Simulation summary

Formula	Symmetry	Method	Remark	Magnetization M [Bohr magnetons per atom]
monoclinic BC$_{2}$N	#8	r²SCAN+rVV10	-	0.00
ThSb	Fm-3m	r²SCAN+rVV10	-	0.00
triclinic Ti$_{8}$Nb$_{3}$SbO$_{26}$	#1	r2SCAN	-	0.00
Ag2MnSiO4	Pmn21	r²SCAN+rVV10	-	0.00
cubic Co$_{3}$RuAl$_{4}$	#229	r2SCAN	-	0.00
triclinic Lu$_{8}$InAl$_{7}$O$_{24}$	#2	r2SCAN	-	0.00
monoclinic Li$_{2}$ZnSnS$_{4}$	#12	r²SCAN+rVV10	-	0.00
monoclinic PbZn$_{31}$Te$_{32}$	#6	r²SCAN+rVV10	-	0.00
hexagonal Y$_{3}$Hf$_{2}$Ge$_{3}$	#193	r2SCAN	-	0.00
orthorhombic In(SeO$_{4}$)(OH)	#19	HSE06+D3	-	0.00
RuOs3	Pmmn	r2SCAN	-	0.00
triclinic OsPt$_{3}$Sb$_{3}$As$_{3}$Te$_{2}$	#1	r²SCAN+rVV10	-	0.00
orthorhombic WSi$_{3}$	#63	r2SCAN	-	0.00
rhombohedral Bi2Te3	R-3m	r2SCAN	-	0.00
tetragonal Cs$_{2}$BaF$_{4}$	#139	r2SCAN	-	0.00
PbV2O7	P-31c	r²SCAN+U	-	0.00
rhombohedral NaBa$_{2}$SrCdAsS$_{3}$	#160	r2SCAN	-	0.00
hexagonal Ti$_{4}$C$_{3}$Bi	#194	r2SCAN	-	0.00
monoclinic Ag$_{7}$MnV$_{7}$SiF$_{48}$	#12	r2SCAN	the magnetic order is undecided	0.08
orthorhombic Rh$_{2}$SnTe	#31	r²SCAN+rVV10	-	0.00
hexagonal HfBeC	#194	r2SCAN	-	0.00
RhPtP	F-43m	r2SCAN	-	0.00
orthorhombic Ag$_{3}$As$_{2}$O$_{7}$	#62	r2SCAN	-	0.05
trigonal KNbTe$_{2}$	#157	r²SCAN+rVV10	-	0.00